Simulation summary

GGA-PBEsol gives Nb2Cr3Co (R-3m) a density of 8.437 g cm⁻³, an average nearest-neighbor distance of 2.515 Å, a cell length a of 4.723 Å, a c of 12.25 Å and an average Cr-site bond length (6 nearest neighbors) of 2.393 Å. r²SCAN predicts that LiTaN2 (I-42d) has a formation energy of -1.2 eV per atom. HSE gives BaCaMo4O8 (Amm2) (under uniaxial strain of +2.4% in the [001] direction) a computed VBM–CBM gap of 0.0 eV. HSE gives NaCaLaBr6 (P3) a computed VBM–CBM gap of 5.1 eV. GGA-PBEsol predicts that Ga4AlInAs2Sb4 (C2) has a polycrystalline longitudinal sound velocity of 4.214 km s⁻¹, a transverse acoustic velocity vT in polycrystalline form of 2.385 km s⁻¹ and a Debye temperature from elastic wave velocities of 261.6 K. N12 predicts that Mo3Rh5 (Amm2) (remark: doubtful: the average over energy may be far from the value at the Fermi level itself, and can even change the other way) has a density of states within about 0.2 eV of the Fermi energy of 0.873 states/eV per atom. r²SCAN+D3(BJ)-ATM gives Zn4Sn3GeN8 (P1) (at 10 GPa) a computed minimum vertical band gap of 1.056 eV. GAM predicts that KIrSe2 (P-3m1) has a formation energy of -0.4 eV per atom. r²SCAN+rVV10 predicts that Ba2H2AtCl (P4mm) has a V/N of 28 Å^3/atom. WC gives Y2AsN (P4/mmm) (10 GPa) a V/N of 18 Å^3/atom. r²SCAN+D3(BJ) gives ordered In0.8Al0.2P (Imm2) an electron effective mass m* of 0.12 mₑ. GGA-PBEsol predicts that CrB-type SrSi (Cmcm) has a density of states within about 0.4 eV of the Fermi energy of 0.425 states/eV per atom, a G_Hill of 32.83 GPa, an aggregate Young's modulus Y (VRH) of 80.01 GPa, a maximum phonon frequency at Γ (simulation cell) of 354.2 cm⁻¹, a VRH Poisson's ratio of 0.219 and a polycrystalline longitudinal sound velocity of 5.042 km s⁻¹. LDA predicts that ZrV2N (P4/nmm) (remark: doubtful: it includes the strain energy of another functional's geometry) has a formation energy of -1.0 eV per atom. r²SCAN+SOC predicts that RbCd4P2As (P4/mmm) (at the lattice parameters of RbMg4P2As) has a computed VBM–CBM gap of 0.7 eV. r²SCAN predicts that K2TeO3 (Cc) has a harmonic average of the effective mass of holes over crystal directions of 2.845 mₑ, a G_Hill of 12.81 GPa, an aggregate Young's modulus Y (VRH) of 32.94 GPa, a VRH Poisson's ratio of 0.285 and a polycrystalline longitudinal sound velocity of 3.484 km s⁻¹. HSEsol gives Cu2SnSiO6 (Pmm2) (at the lattice parameters of Cu2SnGeO6) a highest spin magnetic moment among all atomic sites of 0.765 μ_B.